DFT results

Q: What does DFT-r2SCAN give for a (0001)-oriented surface of Ru3Rh [P6_3/mmc]?
A: The γ_surf is 2.68 J m⁻².

Task: estimate the DFT-r2SCAN result for a (001)-oriented surface of AgIn2AsS2 [I-4m2] (remark: may be polar).
Answer: γ_surf 0.96 J m⁻²